{"compound": "aqueous cleavage of the Si-Si bond of SiF-Si at a corner of a ten-atom cage cut from silicon and capped with H, as on a (111) face (a cluster model of silicon) by water (helped by H3PO4)", "system": "explicit solvation by 3 further H2O, 1 mol dm⁻³ etchant, associative mechanism as an alternative to the lowest route found", "method": "PBE0-D3(BJ)/SMD//B3LYP-D4", "remark": "this method missed its lab check; rough, as a constrained structure stands in for a saddle", "Gibbs energy barrier at 25 °C (largest rise from the reactants or any minimum reached first) [kJ/mol]": 109.7}